Calculated properties

## CsCl-type ScPd
RPBE results
remark: not checked against measurements; the phonons aren't converged
ρ₀λ figure of merit in the constant-mean-free-path approximation: 8.11 ×10⁻¹⁶ Ω m²

## Sr3Ir4Sn4 (I-43m), r2SCAN structure
GGA-PBEsol results
ρ₀λ figure of merit in the constant-mean-free-path approximation: 29.2 ×10⁻¹⁶ Ω m²

## YIr<sub>2</sub>Si<sub>2</sub> (P4/nmm), r²SCAN geometry
HSE06 hybrid DFT results
ρλ along the a axis at constant λ: 12.1 ×10⁻¹⁶ Ω m²
ρλ along the c axis at constant λ: 50.0 ×10⁻¹⁶ Ω m²
product of bulk resistivity and electron mean free path ρ<sub>0λ</sub> (constant λ, conductivity averaged over directions): 16.2 ×10⁻¹⁶ Ω m²

## ScNiGa<sub>2</sub> (Cmcm), r2SCAN-relaxed structure, a < c < b
LAK results
ρλ along the a axis at constant λ: 11.4 ×10⁻¹⁶ Ω m²
resistivity–mean free path product for transport along b, constant-λ approximation: 18.3 ×10⁻¹⁶ Ω m²
ρλ along the c axis at constant λ: 19.7 ×10⁻¹⁶ Ω m²
product of bulk resistivity and electron mean free path ρ<sub>0λ</sub> (constant λ, conductivity averaged over directions): 15.5 ×10⁻¹⁶ Ω m²

## YNi<sub>4</sub>As<sub>2</sub> (P4<sub>2</sub>/mnm), r²SCAN geometry
HSE06 hybrid DFT results
ρλ along the a axis at constant λ: 15.2 ×10⁻¹⁶ Ω m²
ρλ along the c axis at constant λ: 17.4 ×10⁻¹⁶ Ω m²
product of bulk resistivity and electron mean free path ρ<sub>0λ</sub> (constant λ, conductivity averaged over directions): 15.9 ×10⁻¹⁶ Ω m²

## MgNi2Sn (Fm-3m), r2SCAN structure
LAK results
ρ₀λ figure of merit in the constant-mean-free-path approximation: 8.24 ×10⁻¹⁶ Ω m²

## WC-type tantalum mononitride
HSE06 hybrid DFT results
remark: not checked against measurements
ρλ along the a axis at constant λ: 245 ×10⁻¹⁶ Ω m²
ρλ along the c axis at constant λ: 523 ×10⁻¹⁶ Ω m²
directionally averaged resistivity–mean free path product, constant-λ approximation: 298 ×10⁻¹⁶ Ω m²

## L12 lanthanum tristannide
r2SCAN meta-GGA results
remark: not checked against measurements; the lattice has imaginary phonons at 295 K in one or more functionals
ρ₀λ figure of merit in the constant-mean-free-path approximation: 9.55 ×10⁻¹⁶ Ω m²

## OsAl (Pm-3m)
LAK results
remark: not checked against measurements
ρ₀λ figure of merit in the constant-mean-free-path approximation: 5.65 ×10⁻¹⁶ Ω m²

## L21 Pd<sub>2</sub>HfAl
LAK results
remark: not checked against measurements; the lattice has imaginary phonons at 295 K in one or more functionals
ρ₀λ figure of merit in the constant-mean-free-path approximation: 11.9 ×10⁻¹⁶ Ω m²

## LaI (P63/mmc), r2SCAN structure
r2SCAN meta-GGA results
remark: the structure isn't fully relaxed; without dispersion, so weakly bound layers or chains may lie too far apart
ρλ along the a axis at constant λ: 26.1 ×10⁻¹⁶ Ω m²
ρλ along the c axis at constant λ: 92.1 ×10⁻¹⁶ Ω m²
product of bulk resistivity and electron mean free path ρ<sub>0λ</sub> (constant λ, conductivity averaged over directions): 34.3 ×10⁻¹⁶ Ω m²

## Ni<sub>2</sub>Ge (dinickel germanide) (P6<sub>3</sub>/mmc), r²SCAN geometry
GGA-PBEsol results
remark: the lattice has imaginary phonons at 295 K in one or more functionals
ρλ along the a axis at constant λ: 7.38 ×10⁻¹⁶ Ω m²
ρλ along the c axis at constant λ: 11.4 ×10⁻¹⁶ Ω m²
product of bulk resistivity and electron mean free path ρ<sub>0λ</sub> (constant λ, conductivity averaged over directions): 8.35 ×10⁻¹⁶ Ω m²

## cubic nickel diphosphide, r²SCAN geometry
r2SCAN meta-GGA results
remark: its Fermi surface is small, so slight doping could change this greatly; it has a gap, or nearly one, in some functional, so may be no metal
ρ₀λ figure of merit in the constant-mean-free-path approximation: 213 ×10⁻¹⁶ Ω m²

## HfSiTe (hafnium silicon telluride) (P4/nmm), r²SCAN geometry
r2SCAN meta-GGA results
remark: without dispersion, so weakly bound layers or chains may lie too far apart
ρλ along the a axis at constant λ: 19.5 ×10⁻¹⁶ Ω m²
ρλ along the c axis at constant λ: 267 ×10⁻¹⁶ Ω m²
product of bulk resistivity and electron mean free path ρ<sub>0λ</sub> (constant λ, conductivity averaged over directions): 28.2 ×10⁻¹⁶ Ω m²

## Li<sub>2</sub>In (Cmcm), r2SCAN-relaxed structure, c < a < b
GGA-PBEsol results
ρλ along the a axis at constant λ: 15.9 ×10⁻¹⁶ Ω m²
resistivity–mean free path product for transport along b, constant-λ approximation: 21.0 ×10⁻¹⁶ Ω m²
ρλ along the c axis at constant λ: 11.8 ×10⁻¹⁶ Ω m²
product of bulk resistivity and electron mean free path ρ<sub>0λ</sub> (constant λ, conductivity averaged over directions): 15.4 ×10⁻¹⁶ Ω m²

## Mo3B2 (P4/mbm), r2SCAN structure
LAK results
ρλ along the a axis at constant λ: 8.24 ×10⁻¹⁶ Ω m²
ρλ along the c axis at constant λ: 10.0 ×10⁻¹⁶ Ω m²
product of bulk resistivity and electron mean free path ρ<sub>0λ</sub> (constant λ, conductivity averaged over directions): 8.76 ×10⁻¹⁶ Ω m²

## Pd<sub>5</sub>SnSi (P4/mmm), r²SCAN geometry
r2SCAN meta-GGA results
ρλ along the a axis at constant λ: 30.9 ×10⁻¹⁶ Ω m²
ρλ along the c axis at constant λ: 26.3 ×10⁻¹⁶ Ω m²
product of bulk resistivity and electron mean free path ρ<sub>0λ</sub> (constant λ, conductivity averaged over directions): 29.2 ×10⁻¹⁶ Ω m²

## WAl<sub>4</sub> (Cm), r2SCAN-relaxed structure, c < a < b
LAK results
product of bulk resistivity and electron mean free path ρ<sub>0λ</sub> (constant λ, conductivity averaged over directions): 33.9 ×10⁻¹⁶ Ω m²

## Cu2Al3 (P-3m1), r2SCAN structure
r2SCAN meta-GGA results
ρλ along the a axis at constant λ: 13.3 ×10⁻¹⁶ Ω m²
ρλ along the c axis at constant λ: 15.3 ×10⁻¹⁶ Ω m²
product of bulk resistivity and electron mean free path ρ<sub>0λ</sub> (constant λ, conductivity averaged over directions): 13.9 ×10⁻¹⁶ Ω m²

## TaPd<sub>2</sub> (Immm)
GGA-PBEsol results
remark: not checked against measurements
ρλ along the a axis at constant λ: 6.67 ×10⁻¹⁶ Ω m²
resistivity–mean free path product for transport along b, constant-λ approximation: 7.95 ×10⁻¹⁶ Ω m²
ρλ along the c axis at constant λ: 19.1 ×10⁻¹⁶ Ω m²
directionally averaged resistivity–mean free path product, constant-λ approximation: 9.15 ×10⁻¹⁶ Ω m²

## B2 ruthenium aluminide (Pm-3m)
r²SCAN+SOC results
remark: not checked against measurements
ρ₀λ figure of merit in the constant-mean-free-path approximation: 5.71 ×10⁻¹⁶ Ω m²

## Pt<sub>3</sub>Ge<sub>2</sub> (Cmcm), r2SCAN-relaxed structure, a < c < b
r2SCAN meta-GGA results
ρλ along the a axis at constant λ: 9.17 ×10⁻¹⁶ Ω m²
resistivity–mean free path product for transport along b, constant-λ approximation: 16.6 ×10⁻¹⁶ Ω m²
ρλ along the c axis at constant λ: 16.4 ×10⁻¹⁶ Ω m²
product of bulk resistivity and electron mean free path ρ<sub>0λ</sub> (constant λ, conductivity averaged over directions): 13.0 ×10⁻¹⁶ Ω m²

## C14 Laves phase BaMg<sub>2</sub>, r²SCAN geometry
r2SCAN meta-GGA results
ρλ along the a axis at constant λ: 18.2 ×10⁻¹⁶ Ω m²
ρλ along the c axis at constant λ: 54.4 ×10⁻¹⁶ Ω m²
product of bulk resistivity and electron mean free path ρ<sub>0λ</sub> (constant λ, conductivity averaged over directions): 23.3 ×10⁻¹⁶ Ω m²

## cuprostibite (dicopper antimonide), r²SCAN geometry
r2SCAN meta-GGA results
ρλ along the a axis at constant λ: 10.7 ×10⁻¹⁶ Ω m²
ρλ along the c axis at constant λ: 14.3 ×10⁻¹⁶ Ω m²
product of bulk resistivity and electron mean free path ρ<sub>0λ</sub> (constant λ, conductivity averaged over directions): 11.7 ×10⁻¹⁶ Ω m²